DFT results

An ordered monolayer of the carboxylic acid C12H25NO2 (R-COOH → RCOO* + H*, R = 11-aminoundecyl, H* on a surface anion) on adsorbate-free wurtzite-structure ZnO(10-10) (3.98 molecules per nm², 2 per cell) was studied in rev-vdW-DF2 (remark: not checked against measurements), where its reaction energy per molecule relative to the uncoated surface and gas-phase molecules (negative = favorable) equals -2.93 eV and its monolayer formation energy per unit area from the uncoated surface and the gas (negative if favourable) equals -11.7 eV/nm².

Within HSE, an O vacancy near the interface of nitrided SiO2 on 4H-SiC(11-20) (2.0 Å into the amorphous SiO2 from interface 1, at a site bonded to 2 Si, Fermi level at the VBM of 4H-SiC, against O2 molecules) (remark: one site in one model; not checked against measurements) is found to have a defect formation energy in charge state +2 of 5.63 eV, a defect formation energy in charge state +1 of 6.23 eV and a defect formation energy in charge state 0 of 5.38 eV.

Within r²SCAN, Bi-doped GaSb (F-43m, 5.5×10²⁰ cm⁻³, 3.12% of Sb sites substituted) (periodic array of neutral dopants, at the undoped r2SCAN+rVV10 lattice, no spin-orbit coupling) (remark: not checked against measurements) is found to have a conduction valley offset ΔE_L from the band edge (undoped host) of 0.194 eV, a shift of the L-point conduction band valley relative to E_C after doping of 0.017 eV, an E_c(0.81 ΓX) − E_CBM in the undoped host of 0.557 eV and an energy shift upon doping of the conduction valley at 0.81 of the Γ–X distance, measured from the band edge of 0.033 eV.

Within PBEsol on HSE06 geometries, a H interstitial neighboring substitutional Ti on the Hf site in ferroelectric orthorhombic hafnium(IV) oxide (charge -3, spin 1, about C1 symmetry) (remark: the electron may be partly the host's own) is found to have a total hydrogen spin population of 0.03 electrons, a total hafnium spin population of 0.21 electrons, a total oxygen spin population of 0.28 electrons and a total titanium spin population of 1.49 electrons.

A (20-23)-oriented surface of cobalt metal (Co) (space group No. 194) (unreconstructed, terrace ending in a close pair of planes, vicinal to (10-11), second lowest-energy edge termination in PBEsol, whose least coordinated atom is Co with 7 neighbours) was studied in GGA-PBEsol (remark: not checked against measurements), where its E_surf equals 2.98 J/m². When Co (phase not stated) is measured, the mean surface energy is 2.282 J/m² (high temperature, printed temperature unit doubtful).

Tc on Zr's site in monoclinic ZrO2 (space group P21/c) (net spin 1 μB at charge -2 and 2 μB at charge -3) was studied in r²SCAN (remark: the spin is unsure; a lower electronic state was found; one charge is never the lowest (negative U); one vibration describes it poorly; one charge would lose its carrier to a band; from an extrapolated curve; such values missed their lab check), where its mean number of phonons emitted (Huang–Rhys factor) on relaxing in charge state -3 from the charge -2 geometry equals 70.

Pd in place of one Ni atom 0.7 Å below the Si-terminated NiSi2(111) surface was studied in r2SCAN+rVV10 on rescaled rev-vdW-DF2 geometries (remark: the same calculation in rev-vdW-DF2 missed its lab check on pure metals), where its Pd-for-Ni substitutional energy E_subst (reference states: pure solid Pd, pure ferromagnetic solid Ni) equals 0.58 eV and its segregation energy ΔE_seg referenced to a like site 3.8 Å beneath the surface (negative values favour this site) equals -0.26 eV.

Within r2SCAN+rVV10, the reaction H2O(g) → O(surface) + H2(g) on initially clean Au(111) after adsorption of 10.3 O atoms per nm² (0.87 nm² cell) (remark: this method missed its lab check; a rebuilt layer, which a real surface needn't reach) is found to have an average reaction energy from zero to this coverage of 2.31 eV.

Within r²SCAN, a H interstitial neighboring substitutional Li on the Mg site in B1 magnesium monoxide (charge 0) is found to have a Bader partial charge q on one oxygen atom lying 1.7 Å from the defect center of -1.51 e, a Bader partial charge q on one oxygen atom lying 2.0 Å from the defect center of -1.64 e, a mean Bader charge per atom for 2 O atoms lying 2.2 Å from the defect center of -1.66 e, a Bader partial charge q on one oxygen atom lying 2.3 Å from the defect center of -1.66 e, a Bader partial charge q on one oxygen atom lying 2.7 Å from the defect center of -1.65 e and a mean Bader charge per atom for 3 Mg atoms lying 2.7 Å from the defect center of 1.67 e.

Within transition-state theory on r2SCAN on r2SCAN+rVV10 geometries, one NO molecule in amorphous carbon-doped silicon oxide (SiCOH) with a methyl/Si molar ratio of unity (represented by Si22C22O33H66) (remark: not checked against measurements; the glass is a bond-switching model; the search can miss sites where the gas takes an electron or reacts; uncertain by an order of magnitude or more; a real film may be far more permeable; in some cells the gas only turns or shifts at the saddle, or the barrier is only a lower bound for its path, or a lower path may be missing, or what the saddle joins is unconfirmed, or the top is approximate, as no saddle converged, or one of the path's saddles is unconfirmed, so the barrier may be too low) is found to have a base-10 logarithm of the dilute-gas permeability P in mol/(m s Pa) at 25 °C, median across 5 cells of -20.5, a base-10 logarithm of the dilute-gas permeability P in mol/(m s Pa) at 200 °C, median across 5 cells of -18.4 and a base-10 logarithm of the dilute-gas permeability P in mol/(m s Pa) at 400 °C, median across 5 cells of -17.2.

Within HSE06 ΔSCF on r2SCAN geometries, an O vacancy neighboring substitutional Be on the Ga site in monoclinic gallium sesquioxide (charge +1, on the O site with 3 Ga at 1.84 to 1.94 Å and the Ga site with 4 O at 1.84 to 1.87 Å, atom: O with 1 Be at 1.58 Å and 3 Ga at 2.05 to 2.06 Å, 1.6 Å from the defect) (remark: such values missed their lab check) is found to have an O 1s binding energy shift with respect to the corresponding site in the pristine bulk of 0.00 eV and an O 1s binding energy minus its site-averaged value in the defect-free lattice of 0.10 eV.

The etch step (*O)2Si(OH)2 + H2O(g) + H2O(g) → (*O)Si(OH)3 + *OH + H2O(g) (H2O breaking the Si-O back bond, with a second H2O as the proton's relay) on amorphous SiO2 slab with an areal density of 4.1 OH per nm² (at a site where one Si atom starts bonded to O at 1.60, O at 1.63, O at 1.64, O at 1.64 Å, 1.45 nm² cell) was studied in r2SCAN+rVV10 (remark: not checked against measurements; one patch of a glass that a learned potential made; one site of one small amorphous model; the surface is metastable, as it has a lower form), where its ΔE_r from isolated reactants to desorbed products equals -0.20 eV, its E_rxn at the best site found, isolated reactants to isolated products equals -0.47 eV and its ΔE_rxn (separated reactants → adsorbed products, before desorption) equals -0.96 eV.

An O atom (bonded to 1 Ga and 3 Zn at 1.89 to 2.10 Å) in a-Ga-Zn-O (cation ratio Ga:Zn = 1:1) (defect-free, quenched sample 6) was studied in r2SCAN with semicore states (remark: such values missed their lab check; a learned potential made the glass; the sign means little, as η is near 1), where its ¹⁷O quadrupolar coupling constant C_Q equals -3.43 MHz.

Within r²SCAN, Hf0.5Zr0.5O2:Zn (Pca2₁, 3.12% cation-site substitution, 1.56% of O sites vacant for charge balance) ((001) film at +2% biaxial strain, one quasi-random Zr16Hf15ZnO63 cell, uniform polarization reversal with the polar and spacer layers swapping roles) (remark: not checked against measurements) is found to have a polarization reversal barrier of 12.0 meV per formula unit, an energy difference between the reversed and initial states at fixed dopant positions of 9.5 meV per formula unit and a c-axis spontaneous polarization, half the polarization change on switching of 39.4 μC/cm².

Substitutional Er on the Ge site in α-quartz germanium(IV) oxide (space group No. 152) was studied in HSE (remark: this charge state isn't settled), where its d_min(Er–O), q = -1 equals 2.09 Å and its magnitude of the Er displacement from its lattice site for defect charge -1 equals 0.23 Å.

the C54 TiSi2(001)/bcc Ta(110) coincidence interface with C at a substitutional Si site (one solute atom per 1.18 nm², matched at 6:15 surface cells, rotated by 10.7°, Ta strained by 1.6% and 0.2%, with a the shortest axis and c the longest) was studied in GGA-PBEsol (remark: not checked against measurements; an idealized interface, with no sites tried inside the Ta; a lower, rearranged form isn't counted; the solute relaxes over 1 Å off that site), where its segregation energy from its most stable form, off the lattice sites beside an empty Si site, in bulk TiSi2 (negative if bound) (most stable site) equals -2.52 eV.

Within r2SCAN+rVV10, a surface Ta atom (bonded to 5 N, and to N of the adsorbate; 0.5 Å below the adsorbate-free surface's top heavy atom; one of 3 alike) beside intact adsorbed ZrCp(NMe2)3 on distorted cubic TaN(100) without adsorbates (coverage 0.65 per nm²) (remark: the thin slab distorts; the surface is metastable, as it has a lower form) is found to have a shortest Ta-N bond distance of 2.20 Å, a d_max(Ta–N) of 2.32 Å and a tantalum–nitrogen bond distance to the adsorbate of 2.31 Å.

Within GGA-PBEsol, Pt at the coincidence interface of Ru(0001) with β-Si3N4(0001) (one solute atom per 1.58 nm², matched at 25:3 surface cells, rotated by 30°, Si3N4 strained by 2.6% and 2.6%) (remark: the same calculation in r2SCAN missed its lab check; an idealized interface, with no sites tried inside the Si3N4; the fracture surfaces are metastable; includes a transfer of charge that parted faces wouldn't have) is found to have a Rice-Wang change in work of separation per solute atom, solute on the Si3N4 fracture surface (negative if embrittling) of 1.31 eV.

Substitutional Ti on the Al site neighboring substitutional C on the N site in 2H-aluminium nitride (charge +1, spin 1/2, about C3v symmetry, nucleus: Al with 4 N at 1.89 to 1.90 Å, 2.97 Å from the atom with the most spin) was studied in HSE (remark: the isotropic part lacks core polarization), where its a_iso(²⁷Al) equals 9.06 MHz and its b(²⁷Al) = (A_∥ − A_iso)/2 equals 0.40 MHz.

A suspended (10-10)-oriented film, 1.9 nm in thickness, of Pt2Al3 (space group No. 164) (16 atomic layers, both faces Al-terminated, 300 K, current along [0001]) was studied in PBEsol on rescaled r2SCAN geometries (remark: not checked against measurements), where its G_ball/W equals 6.23 G₀/nm, its ballistic conductance per unit cross-sectional area equals 0.255 ×10¹⁵ S/m², its area-normalized ballistic conductance relative to bulk equals 0.773 and its conductivity relative to bulk at the same constant relaxation time equals 0.629.

Within r²SCAN, an O atom (bonded to 3 In and 1 Zn; 2.48 Å from the defect) at an O vacancy (charge +2; the missing O was bonded to 1 In, 1 Ga and 2 Zn; nearest metals Ga at 2.3 Å, Zn at 2.3 Å, Zn at 2.5 Å, In at 2.6 Å and Zn at 3.1 Å) in amorphous oxide with a metal composition of In:Ga:Zn = 3:2:1 (remark: such values missed their lab check; a learned potential made the glass) is found to have a ¹⁷O quadrupolar coupling constant C_Q of -1.98 MHz and an EFG asymmetry parameter η of 0.65.

Within ωB97M-V//r2SCAN+rVV10, the etch step (*As)(*AsCl)(*Cl)2InCl → the surface without it + InCl3(g) (InCl3 leaving; once the site has reacted with 3 Cl2) on bare InAs(110) (1.57 nm² cell) (remark: not checked against measurements; the products lie above the transition state; the saddle covers only part of the step) is found to have a kinetic barrier of 0.70 eV and an overall barrier height with desorption, max(E_j − E_i) for state j after state i of 1.79 eV.

The removal of one surface atom as InBr3(g) on initially bare InP(110), after adsorbing 8.2 Br per nm² (1.47 nm² cell) was studied in HSE06//r2SCAN+rVV10 (remark: not checked against measurements; a rebuilt layer, which a real surface needn't reach; an upper bound), where its lowest removal energy found among the sites, with any ligands supplied by the surface equals 2.58 eV.

Cl substituting for Al in an off-center position in Al6Re (space group No. 63) (the 8g Al site) was studied in r²SCAN, where its relaxation volume V_rel calculated with a supercell of 224 lattice sites equals 8.1 Å³, its d_min(defect–Al) equals 2.24 Å and its off-centre displacement of the Cl defect atom from its site equals 0.93 Å.

interstitial O near the interface of SiO2 on Si0.75Ge0.25(001) strained to Si (0.8 Å into the Si0.75Ge0.25 from interface 2, bonded to 2 Si at charge 0, bonded to 2 Si at charge -2, Fermi level at the VBM of Si0.75Ge0.25, against O2 molecules) was studied in HISS (remark: one site in one model; its rebonding leaves an atom further out short of a bond; not checked against measurements), where its defect formation energy in charge state -1 equals 0.40 eV and its defect formation energy in charge state -2 equals 1.17 eV.

one Ca atom on free-standing monolayer 1H-WSe2 with two neighbouring empty Se columns (at the transition state for passing through) was studied in r2SCAN+rVV10 (remark: an electronic state is unsure; the highest hop lies on one face, not in the crossing), where its sheet deformation energy equals 0.56 eV.

An O atom (neighbours Ga at 1.80 Å (which has 4 O), Zn at 1.94 Å (4 O), Zn at 1.98 Å (4 O)) in amorphous In-Ga-Zn oxide (In:Ga:Zn = 1:3:2) (defect-free, quenched sample 8) was studied in r²SCAN (remark: not checked against measurements; a learned potential made the glass), where its initial-state chemical shift of the O 1s binding energy from its mean in the defect-free film equals -0.26 eV.

Within r2SCAN+rVV10, (001)-oriented polar orthorhombic Hf0.5Zr0.5O2 (space group Pca2_1) between short-circuited titanium-terminated TiB2(0001) electrodes (8 cation planes thick, ordered alloy, AlB2-type TiB2 strained to fit the film, abrupt single-domain model, polarization counted from cubic fluorite) (remark: this method missed its lab check; a band edge is near the Fermi level in r2SCAN+rVV10, so carriers may spill into the film; electrons in the film probably pin an interface's barrier; includes any change in the interface's bonding) is found to have an n-type SBH difference between polarization states (away from minus toward the electrode) of 0.70 eV.

a free-standing (101) film of 6 cation layers cut from tetragonal (P42/nmc) Hf0.5Zr0.5O2 (indexed on a 3.6 × 3.6 × 5.2 Å cell, Hf and Zr in alternate planes, bare, doped with 1 Zn for Hf and 1 O vacancy per 45 Å² cell, dopants in the second cation layer) was studied in PBEsol on r2SCAN+rVV10 geometries (remark: not checked against measurements; the doped film is only metastable), where its Zn solution energy with wurtzite ZnO as source and monoclinic HfO2 as sink equals 0.462 eV per Zn and its Δ(E_vac,near − E_vac,far) on doping (faces near to and far from the dopants) equals -0.84 eV.

Within PBEsol on HSE06 geometries, substitutional Si on the Al site neighboring substitutional C on the O site in α-aluminum(III) oxide (space group No. 167) (charge 0, spin 1/2, about C1 symmetry) is found to have a total aluminum spin population of 0.09 electrons, a total carbon spin population of 0.70 electrons, a total oxygen spin population of 0.20 electrons and a total silicon spin population of 0.01 electrons.

An As vacancy neighboring substitutional C on the As site in zincblende gallium monoarsenide (space group No. 216) (net spin 0 μB at charge 0 and 1 μB at charge -1, in a metastable form at charge 0) was studied in r²SCAN (remark: one charge is never the lowest (negative U); such barriers missed their lab check, and real ones can be far lower), where its classical electron trapping barrier from configuration-coordinate potential energy curves, defect charge 0 before capture equals 0.06 eV and its electron capture barrier from Marcus theory (initial charge state 0) equals 0.05 eV.

Within optB88-vdW//rev-vdW-DF2, the reaction Co(CO)3(NO)* → Co(CO)3* + NO* on Co/Si-terminated CoSi(100) precovered with 13.7 Si per nm² (1.17 nm² cell) (remark: the same calculation in rev-vdW-DF2 missed its lab check on clean surfaces' barriers; the surface itself rearranges) is found to have a saddle-point energy with respect to the gaseous reactant of -1.61 eV.